Computed values

Pd5As3 in Pmmn; r2SCAN+rVV10; volume per atom 16 Å^3/atom
Cu₅InSe₄ in P1, triclinic; r2SCAN+rVV10; volume per atom 20 Å^3/atom